DFT results

rhombohedral Al2O3 (aluminium oxide) in R-3c, No. 167, corundum-type, isotropic in-plane tensile strain in (11-20), zero stress normal to the plane
functional: r²SCAN
remark: past the first instability in r2SCAN
ρv² of the softest acoustic branch as q → 0 (ε_biaxial = 10%): -347.3 GPa

TiSi2 in Fddd, C54 structure, axes b < a < c, in shear on (011) along [01-1], other stresses relaxed
functional: r²SCAN
minimum acoustic wave modulus ρv_min² (14% shear strain): 65.8 GPa
minimum acoustic wave modulus ρv_min² (17.5% shear strain): 57.4 GPa

SiC in F-43m, in shear on (111) along [11-2], other stresses relaxed
functional: r²SCAN
minimum acoustic wave modulus ρv_min² (38.5% shear strain): 20.3 GPa

cubic Ta (elemental tantalum) in Im-3m, No. 229, relaxed (112)[-1-11] shear, constant hydrostatic P = 8 GPa, stress and strain measured from the pressurized state
functional: r²SCAN
minimum acoustic wave modulus ρv_min² (10.5% shear strain): 30.8 GPa
minimum acoustic wave modulus ρv_min² (14% shear strain): 19.9 GPa

cubic InP (indium monophosphide) in F-43m, No. 216, isotropic in-plane tensile strain, (111) orientation, out-of-plane lattice spacing optimized
functional: r²SCAN
ρv² of the softest acoustic branch as q → 0 (ε_biaxial = 16%): 10.1 GPa

cubic Al (aluminium) in Fm-3m, No. 225, under uniaxial compression along [111], all other stress components relaxed
functional: r²SCAN
remark: past the first instability in r2SCAN
minimum Christoffel stiffness over all directions and polarizations (14% strain in compression): 2.3 GPa

cubic C (carbon) in Fd-3m, No. 227, under uniaxial tension along [221], all other stress components relaxed
functional: r²SCAN
smallest Christoffel matrix eigenvalue ρv² over all directions at 12.5% tensile strain: 130.9 GPa

hexagonal TaN (tantalum(III) nitride) in P-6m2, No. 187, WC structure, uniaxial tensile stress along [2-1-10] superimposed on a constant 8 GPa hydrostatic pressure, stress and strain measured from the pressurized state
functional: r²SCAN
smallest Christoffel matrix eigenvalue ρv² over all directions at 20% tensile strain: 48.4 GPa

cubic Rh (metallic rhodium) in Fm-3m, No. 225, under uniaxial strain perpendicular to (111), in-plane lattice parameters fixed
functional: r²SCAN
remark: run without spin, though a magnetic state lies lower at the highest stress; past the first instability in r2SCAN
smallest Christoffel matrix eigenvalue ρv² over all directions at 12% tensile strain: 40.0 GPa
smallest Christoffel matrix eigenvalue ρv² over all directions at 15% tensile strain: 21.6 GPa

cubic Cu (copper) in Fm-3m, No. 225, constant hydrostatic P = −2 GPa, tension ∥ [111], other σ_ij relaxed, σ and ε referenced to the state under P alone
functional: r²SCAN
remark: past the first instability in r2SCAN
smallest Christoffel matrix eigenvalue ρv² over all directions at 12.5% tensile strain: -2.0 GPa
smallest Christoffel matrix eigenvalue ρv² over all directions at 15% tensile strain: -6.7 GPa
smallest Christoffel matrix eigenvalue ρv² over all directions at 17.5% tensile strain: -10.7 GPa

cubic W (wolfram) in Im-3m, No. 229, uniaxial tension along [111] superimposed on a constant hydrostatic pressure of 4 GPa, other stress components relaxed, stress and strain relative to the hydrostatic state
functional: r²SCAN
smallest Christoffel matrix eigenvalue ρv² over all directions at 22.5% tensile strain: 39.2 GPa

cubic CoSi2 (cobalt disilicide) in Fm-3m, No. 225, fluorite structure, uniaxial tension along [100], all other stress components relaxed
functional: r²SCAN
remark: run without spin, though a magnetic state lies lower at the highest stress
smallest Christoffel matrix eigenvalue ρv² over all directions at 12.5% tensile strain: 16.2 GPa